Computed values

* CaYbH2Cl2 (space group P4mm): r2SCAN electrons per atom (filled shells, Yb 5d) 1.3, band centre from the valence band top (filled shells, Yb 5d) -5.60 eV, electrons per atom (filled shells, Yb 4f) 13.9, band centre from the valence band top (filled shells, Yb 4f) -0.06 eV, electrons per atom (filled shells, H 1s) 1.4, band centre from the valence band top (filled shells, H 1s) -4.84 eV
* FrK2Au3Sb2 (space group R-3m): r2SCAN+rVV10 hole mass (in the ab plane) 0.61 m_e, hole mass (along c) 0.26 m_e